DFT results

TaNb14Ru (P4/mmm, No. 123)
functional: DFT-r2SCAN
CIELAB lightness L*: 82
a* coordinate in CIELAB color space: 0.00
b* (CIELAB color): 2
chroma in the CIE L*a*b* colour space: 2